MnBiO₄ (manganese bismuth oxide) [I4₁/amd, #141], 90° spin-spiral state | LDA+U | largest spin moment on one atom 1.631 μB | energy relative to the parallel start 20.96 meV per Mn atom
strontium metatantalate (SrTa₂O₆) [P3̄1m, #162], under biaxial strain of +1.2% in the (101̄0) plane | GLLB-SC (remark: doubtful) | hole mass (harmonic mean over directions) 1.578 m_e
Ba2CuSi2O7 [P-421m], at 2 GPa | r²SCAN | net magnetic moment 0.08 μB/atom
Ag2NiGeSe4 [I-4], spins ferromagnetic | GGA-PBEsol | net magnetic moment 0.08 μB/atom